| Crystal | Space group | System | Functional | Remark | Result |
|---|---|---|---|---|---|
| a regular Si-N bond near the interface of nitrided SiO2 on the polar faces of 4H-SiC | - | 1.2 Å into the 4H-SiC from interface 2, the C face, (000-1), of 4H-SiC against nitrided SiO2, total charge 0, reaction: Si-N + H2 → Si-H + H-N | r2SCAN | one path at one site in one model; not checked against measurements | forward barrier 1.80 eV; reverse barrier 0.69 eV; reaction energy (final less initial state) 1.11 eV |
| (111)-oriented polar orthorhombic HfO$_2$ (space group Pca2_1) between short-circuited (0001)-oriented rhenium electrodes | - | t = 6 cation layers, hcp Re strained to film, monodomain, abrupt interfaces, P = 0 for cubic fluorite | r²SCAN+rVV10 | not checked against measurements | lower principal strain of the electrode to fit the film (positive if tensile) -2.6 %; higher principal strain of the electrode to fit the film (positive if tensile) 0.0 % |
| hafnium zirconate | Pc | $\mathrm{Ga_{Hf}}$-$\mathrm{La_{Zr}}$ pair, polar orthorhombic phase, Hf and Zr in alternate (001) planes, charge -1, spin 1/2, about C1 symmetry, nucleus: O with 2 Zr at 2.05 to 2.16 Å and 1 Hf at 2.13 Å, 2.68 Å from the atom with the most spin | r²SCAN on HSE06 geometries | this charge is never the stable one | quadrupole coupling eQVzz/h of ¹⁷O 1.45 MHz; net spin on the atom (in its Voronoi cell) 0.021 electrons |
| shorted MIM capacitor with a wurtzite Al$_{0.67}$Sc$_{0.33}$N(0001) dielectric and W(110) electrodes | - | 8 cation planes thick, ordered alloy with zigzag chains of the rarer cation, bcc W strained to fit the film, abrupt single-domain model, with 1/3 N added for each outermost cation at its top interface | PBEsol on r²SCAN+rVV10 geometries | not checked against measurements; such voltages were far off in lab checks, mostly with the wrong sign | built-in voltage (top electron barrier minus bottom, at zero displacement field) 0.17 V |
| c-elemental silicon | - | $\mathrm{Ge_{Si}}$-$\mathrm{N_{Si}}$ pair, spin-polarized, total moment 1 μB at charge state 0 and 0 μB at charge state -1 | r2SCAN | such barriers missed their lab check, and real ones can be far lower | classical capture barrier from the configuration-coordinate curves (electron capture at charge 0) 0.00 eV; Marcus capture barrier (electron capture at charge 0) 0.01 eV; Marcus capture barrier (hole capture at charge -1) 0.20 eV |
| Mo-site Sn at the symmetric tilt grain boundary with (112) boundary plane and [1$\bar{1}$0] tilt axis in C11b MoSi$_2$ | - | Γ = 1/0.82 atoms/nm² | PBEsol | not checked against measurements | segregation energy from a substitutional site in bulk MoSi2 (negative if bound) (most stable site) -2.14 eV |
| aqueous-phase scission of the gallium–nitrogen bond in Ga(OH)F(H$_2$O)-NHGa(OH)$_2$(H$_2$O) (a molecular model for GaN) by HF | - | 3 additional explicit H₂O, etchant at 1 mol L⁻¹, path starting with binding of the new group at the metal center | PBE0-D3(BJ)/SMD//B3LYP-D4 | this method missed its lab check; the metal has fewer neighbors than in many solids, so may react far more easily than its film; the metal may hold too few waters; ωB97M-V's barriers on metals are below measured ones; forms with a further bridge, which can be much lower, were left out | Gibbs energy barrier at 25 °C (largest rise from the reactants or any minimum reached first) 61.7 kJ/mol; log10 of the Eyring rate per bond in s⁻¹ (25 °C, 1 mol/L of etchant) 2.0 |
| clean rutile SnO$_2$ (110) surface | - | ordered monolayer of the thiol C11H24S (R-SH → RS* + H*, R = undecyl, H* on a surface anion), 3.11 molecules/nm², 2 per cell | rev-vdW-DF2 | this kind of calculation missed its lab check; sensitive to the slab's thickness; such changes were mostly too negative | change in work function on coating (the step in the vacuum level, with no band bending) -1.38 eV |
| Nb(110) with 0.8 F/nm² on the terrace | - | etch step *NbO + *F → NbOF(g) (the Nb is an adatom, and takes F from the terrace), in-plane supercell area: 1.23 nm2 | transition-state theory on rev-vdW-DF2//r²SCAN+rVV10 | not checked against measurements; a higher saddle may lie on the way; its electronic state is in doubt; the products lie above the transition state | log10 of the rate constant of crossing the barrier in s⁻¹ (25 °C) 7.5; log10 of the rate constant of crossing the barrier in s⁻¹ (250 °C) 9.8; log10 of the rate constant of crossing the barrier in s⁻¹ (600 °C) 11.0 |
| monoclinic ZrO2 | P21/c | Mo on Zr's site, in its lowest form at each charge | DD-r²SCAN | not checked against measurements | transition level above valence band (+2/+1) 2.36 eV; pressure coefficient of the transition level's height above the valence band (+2/+1) 5 meV/GPa; pressure coefficient of the transition level's depth below the conduction band (+2/+1) -3 meV/GPa |
| a-GaZnO (Ga:Zn = 1:1) | - | O vacancy (charge +1; the missing O was bonded to 2 Ga and 1 Zn; nearest metals Ga at 1.6 Å, Ga at 2.0 Å, Zn at 2.4 Å, Zn at 3.1 Å and Zn at 3.2 Å) | LAK on r²SCAN geometries | not checked against measurements; a learned potential made the glass; this form is never the stable one in HSE06 | standard deviation of the whole ESR pattern from In, Ga and H hyperfine splittings 69.6 mT; standard deviation of the whole ESR pattern from In, Ga and H hyperfine splittings (without the nucleus that adds most) 2.4 mT; participation ratio of the spin (as a share of a cell of about 160 atoms) 0.042 |
| β-Ga2O3 | C2/m | Be on Ga's site, on the Ga site with 4 O neighbours at a mean 1.84 Å, net spin 2 μB at charge +1 and 1 μB at charge 0 | r2SCAN | the same atoms are lower as another defect; one charge would lose its carrier to a band; such values missed their lab check | effective phonon energy (charge +1, along the +1/0 configuration coordinate) 25 meV; relaxation energy (charge 0, from the geometry of charge +1) 0.73 eV; Huang Rhys factor (charge 0, from the geometry of charge +1) 16; effective phonon energy (charge 0, along the +1/0 configuration coordinate) 35 meV; emission width at 0 K (electron capture at charge +1) 0.46 eV |
| amorphous Si$_3$N$_4$ (F: 4.3 nm⁻², NH: 4.3 nm⁻²) | - | N atom (bonded to 3 H, and to Si of the surface; donating an H bond to N) of intact adsorbed NH3, θ = 0.86 nm⁻² | HSE06 ΔSCF on r²SCAN+rVV10 geometries | its lab check passed, but had no case like this; one small patch, and a learned potential made the glass; the surface is metastable, as it has a lower form | core-level N 1s binding energy (from the vacuum level of the adsorbate-free surface, calibrated to one measured line) 406.27 eV; core-level N 1s binding-energy shift (relative to the substrate's own line) 3.36 eV |
| anatase TiO$_2$ co-doped with 1 P on Ti and 1 N on O sites per 16 formula units | - | lowest in energy of the arrangements tried, cell shape and volume relaxed, space group P1, parent anatase cell axes with a ≤ b | r²SCAN+rVV10 | not checked against measurements; includes local shifts around the defects | mean polar displacement of Ti along a 0.033 Å; mean polar displacement of Ti along b 0.005 Å; mean polar displacement of Ti along c 0.019 Å |
| breaking of the silicon–silicon bond in SiHF$_2$-SiH$_3$ (a molecular model of silicon) by the F⁻ anion with the NH$_4$⁺ cation in water | - | associative mechanism, 3 additional explicit waters, preformed etchant complex at 1 mol/L | LC-ωPBE-D3(BJ)/SMD//B3LYP-D4 | this method missed its lab check | Gibbs energy of the reactant complex relative to the separated reactants (25 °C) 25.6 kJ/mol; Gibbs energy of the first transition state relative to the separated reactants (Si-F forms and Si-O forms, 25 °C) 59.8 kJ/mol; Gibbs energy of the first intermediate relative to the separated reactants (adduct, 25 °C) 19.4 kJ/mol; Gibbs energy of the second transition state relative to the separated reactants (Si-Si breaks, 25 °C) 73.5 kJ/mol; Gibbs energy of the second intermediate relative to the separated reactants (with the bond broken and a new group on the center, 25 °C) 55.5 kJ/mol; Gibbs energy of the product complex relative to the separated reactants (25 °C) -123.2 kJ/mol |
| gaseous ReO3 | - | name: rhenium trioxide | binary-encounter-Bethe (BEB) theory on G0W0 levels//ωB97X-D3(BJ) | not checked against measurements | peak total electron-impact ionization cross section 8.90 Å²; electron energy at the peak of the ionization cross section 93 eV |
| free monolayer of h-BN | - | one impact of a neutral 25 eV Ne atom, incident along the normal, aimed at a point 0.1 Å from the highest B atom, on a line that passes 0.10 Å from B at the top and 1.38 Å from N at the top, slab at 0 K, depths below the host's highest atom, negative above it | r²SCAN molecular dynamics | one trajectory, not a mean | depth of the projectile (at 0.8 fs) -3.02 Å; depth of the projectile (at 5 fs) -2.37 Å; depth of the projectile (at 9.3 fs) -1.73 Å; depth of the projectile (at 14.5 fs) -1.02 Å; depth of the projectile (at 16.4 fs) -0.85 Å; depth of the projectile (at 34.2 fs) -1.09 Å |
| Al$_7$GaN$_8$ | Cm | $\mathrm{Ba_{Al}}$ defect, ordered alloy, Wyckoff position 2a, coordinated by 4 N at an average distance of 1.90 Å | DD-RSH-CAM | - | distance from the Ba atom to its nearest neighbour, N (charge 0) 2.36 Å; displacement of the Ba atom from the lattice site (charge 0) 0.18 Å; distance from the Ba atom to its nearest neighbour, N (charge -1) 2.39 Å; displacement of the Ba atom from the lattice site (charge -1) 0.12 Å |
| non-crystalline HfO$_2$ | - | one triplet O2 molecule, static structure, most stable location in one simulation box, center-to-nearest-atom distance in undisturbed glass: 2.48 Å, shortest contact: O···Hf 2.45 Å | r²SCAN+rVV10 | a learned potential made the glass; the search can miss sites where the gas takes an electron or reacts | Bader charge of the molecule -0.13 e; share of the free molecule's spin that stays on it 0.93; bond length in the molecule 1.229 Å; largest displacement of an atom of the glass 0.13 Å; strain energy of the glass 0.15 eV |
| HfO$_2$ (Pca2₁) doped with Ti at 12.5% of the cation sublattice | - | (111) epitaxial film, biaxial strain of -2%, alloy modelled by one Hf$_{28}$Ti$_4$O$_{64}$ SQS, spatially uniform switching via a tetragonal structure | PBEsol | not checked against measurements; the tetragonal structure is distorted | switching barrier 50.7 meV per formula unit; energy of the reversed state relative to the start, with the dopants left in place -2.5 meV per formula unit; spontaneous polarization (half the charge switched along c) 60.0 μC/cm² |
| amorphous indium gallium zinc oxide with an atomic ratio of In:Ga:Zn = 5:1:3 | - | O atom (bonded to 2 In and 1 Zn; to 2 In and 2 Zn without the defect; 2.89 Å from the defect) at an O vacancy holding two H (charge 0; as two H on metals; the missing O was bonded to 2 In and 2 Zn; nearest metals In at 2.1 Å, Zn at 2.3 Å, In at 2.4 Å, Zn at 2.6 Å and Zn at 3.7 Å) | r2SCAN | such values missed their lab check; a learned potential made the glass | quadrupole coupling C_Q of ¹⁷O 4.73 MHz; field-gradient asymmetry η 0.08 |
| the aqueous cleavage of the Si-N bond of Si(OH)3-N(CH3)SiH3 (a cluster model of SiCN) by water (helped by H3PO4) | - | 3 further explicit waters, etchant at 1 mol/L, associative path | LC-ωPBE-D3(BJ)/SMD//B3LYP-D4 | this method missed its lab check; another of the molecules may react from a side branch more easily; ωB97M-V's Si-N barriers are far below those from measured etch rates | Gibbs energy barrier at 25 °C (largest rise from the reactants or any minimum reached first) 33.4 kJ/mol; log10 of the Eyring rate per bond in s⁻¹ (25 °C, 1 mol/L of etchant) 7.0 |
| hydroxylated α-Al$_2$O$_3$(0001) with 15.3 bridging OH per nm² | - | reaction O-H* + BMe3 → O-BMe2* + CH4 (first ligand exchange), computational cell spanning 1.37 nm^2 | r²SCAN+rVV10 | this method missed its lab check on barriers | activation barrier (from the adsorbed state) 1.40 eV; transition-state energy (relative to the separated reactants) 0.86 eV; reverse barrier (from the adsorbed products) 2.34 eV; overall barrier (largest rise from any state to a later one, desorption included) 1.40 eV |
| oxidation of the Si–H bond of SiH$_3$-H in aqueous H$_2$O$_2$/HCl solution | - | microsolvated by 3 additional waters, 1 M etchant with its components preassociated, oxidation in a single step | ωB97M-V/SMD//B3LYP-D4 | this method missed its lab check | Gibbs energy barrier at 25 °C (largest rise from the reactants or any minimum reached first) 147.7 kJ/mol; log10 of the Eyring rate per bond in s⁻¹ (25 °C, 1 mol/L of preassociated etchant) -13.1 |
| amorphous indium gallium zinc oxide with an atomic ratio of In:Ga:Zn = 1:2:1 | - | Ga atom (bonded to 4 O; 3.28 Å from the defect) at interstitial H (charge +1; as a hydroxyl; nearest metals Ga at 2.3 Å, Ga at 2.4 Å, In at 2.8 Å, Ga at 2.9 Å and In at 3.0 Å) | LAK on r²SCAN geometries | such values missed their lab check; a learned potential made the glass; includes a lasting rearrangement of the glass | quadrupole coupling C_Q of ⁷¹Ga 25.2 MHz |
| the reaction vtms* → Si(CH3)3* + CH2CH* on Al/Cu-terminated η2-CuAl(001) (axes b < c < a) | - | vtms: vinyltrimethylsilane, SiC5H12 | rev-vdW-DF2 | - | C-Si distance in the transition state (breaking bond) 2.69 Å; magnitude of the transition state's imaginary frequency (rigid slab) 111 cm-1; net Bader charge on the adsorbate in the transition state -1.33 e; zero-point correction to the forward barrier -0.03 eV |
| gas-phase dissociative ionization e⁻ + AsCl2(NHtBu) → AsCl2 + NHtBu⁺ (rearranged) + 2 e⁻ | - | - | CCSD(T)//ωB97X-D3(BJ) | not checked against measurements | thermochemical threshold energy at 0 K 7.91 eV |
| a-InGaO (In:Ga = 1:5) | - | Ga atom (bonded to 4 O; 2.36 Å from the defect) at an O vacancy holding two H (charge 0; as two H on metals; the missing O was bonded to 1 In and 2 Ga; nearest metals Ga at 1.6 Å, Ga at 2.1 Å, In at 2.4 Å, Ga at 3.2 Å and Ga at 3.6 Å) | r2SCAN | not checked against measurements; a learned potential made the glass; with the core hole its sign may differ | initial-state Ga 1s binding-energy shift (relative to its element's mean in the defect-free film) -0.58 eV; initial-state Ga 1s binding-energy shift (relative to the same atom without the defect) 0.15 eV |
| breakup of adsorbed SiH$_3$N(C(CH$_3$)(NCH(CH$_3$)$_2$))(CH(CH$_3$)$_2$) into surface-bound iPr-amd and SiH$_3$ fragments on the Ni-terminated δ-Ni$_2$Si(100) slab (bulk axes b < a < c) | - | iPr-amd: N,N'-diisopropylacetamidinate | harmonic transition-state theory on r²SCAN+rVV10//rev-vdW-DF2 | the same calculation in rev-vdW-DF2 missed its lab check on barriers; a lower, chelated state may have been missed; it probably has a faster way to split | log10 of the forward rate constant in s⁻¹ (200 °C) 2.5; log10 of the forward rate constant in s⁻¹ (300 °C) 4.3; log10 of the forward rate constant in s⁻¹ (400 °C) 5.5 |
| Langmuir–Hinshelwood step Al(CH$_3$)$_3$F* + WF$_5$* → Al(CH$_3$)$_2$F* + W(CH$_3$)F$_5$* on W(110) | - | - | harmonic transition-state theory on rev-vdW-DF2 | this method missed its lab check on barriers; a pose with a barely broken bond is lower; a lower path, on which other bonds change too, may exist; the path's real top is probably higher; a lower minimum lies just before the saddle; only an estimate, as no saddle converged; further bonds break past the saddle | log10 of the forward rate constant in s⁻¹ (200 °C, per site at unit coverages) 5.4; log10 of the forward rate constant in s⁻¹ (300 °C, per site at unit coverages) 6.7; log10 of the forward rate constant in s⁻¹ (400 °C, per site at unit coverages) 7.7 |
| a-InGaZnO$_4$ (6.9 OH/nm²) | - | band of the O-H stretch of weakly hydrogen-bonded OH bonded to Ga and In (one mode per cell) at the reacting site after the step O-Si(SiCl3)Cl2* + H2O → O-Si(SiCl3)Cl(OH)* + HCl (earlier: Si2Cl6 binds at O-H and loses Cl as HCl; SiCl3 = trichlorosilyl), slab model with a cell area of 1.2 nm² | PBEsol | not checked against measurements; one small patch, and a learned potential made the glass; another conformer than in r2SCAN+rVV10; the product may have lower forms; rough, from few k-points | infrared intensity (per cell, summed over both in-plane directions) 570 km/mol |
| substitutional Cl on the O site in amorphous In-Zn-O (In:Zn = 2:1) | - | E$_F$ − E$_{CBM}$ = 0, vs. ½Cl$_2$ and ½O$_2$ | DD-PBE0 | a learned potential made the glass; not checked against measurements; some sites trap no further electrons | standard deviation over sites of the formation energy (charge +1) 0.44 eV |